Calculated properties

Hf₄Zr₂In₃N₃ [C2/c] | r2SCAN | formation energy -1.17 eV/atom
MgPd₂In₂ [P4/mbm] | r2SCAN | formation energy -0.56 eV/atom
La₂Pt₄Sn₃Sb [P4̄m2] | r2SCAN | formation energy -0.96 eV/atom
Hf2NbC2 [C2/c] | r2SCAN | formation energy -0.80 eV/atom
Ce₂PuO₄Te [P4/mmm] | r2SCAN+U | formation energy -3.44 eV/atom
CaAl₂Se₂S₂ [Cccm] | r2SCAN | formation energy -1.51 eV/atom
Li₄Ag₄Au [I4/mmm] | r2SCAN | formation energy -0.24 eV/atom
NbWZn₄ [F4̄3m] | r2SCAN | formation energy -0.09 eV/atom
BaSb₂Te₄ [Cmcm] | r2SCAN+rVV10 | formation energy -0.63 eV/atom
Sm-211 (BaSm₂CuO₅) | r2SCAN+U | formation energy -3.00 eV/atom
Ta₂NiB₃ [Fmmm] | r2SCAN | formation energy -0.67 eV/atom
Ce₄Co₂Sn₅ [C2/m] | r2SCAN | formation energy -0.59 eV/atom
Np(PO₄)F [C2/m] | r2SCAN | formation energy -3.16 eV/atom
VRh₆Ir [P4/mmm] | r2SCAN | formation energy -0.18 eV/atom
Ca₆Zn₅In [Cmmm] | r2SCAN | formation energy -0.29 eV/atom
K₂Tl₃PuO₆ [C2/m] | r2SCAN+U | formation energy -1.71 eV/atom
Bi3NiMn2O9 [C2/c] | r2SCAN+U | formation energy -1.52 eV/atom
La₂Ru₃ [Fdd2] | r2SCAN | formation energy -0.17 eV/atom
Rb₂CeCuCl₈ [P1̄] | r2SCAN+rVV10 | formation energy -1.92 eV/atom
Ba₄BiSe₂ [I4₁/amd] | r2SCAN+rVV10 | formation energy -1.70 eV/atom
PbYCuS3 [Pnma] | r2SCAN | formation energy -1.31 eV/atom
ZrCuSi [P4/nmm] | r2SCAN | formation energy -0.71 eV/atom
Li₄BiCoO₆ [C2] | r2SCAN+U | formation energy -1.73 eV/atom
Sc₄SiC₂Sb [P6̄m2] | r2SCAN | formation energy -0.75 eV/atom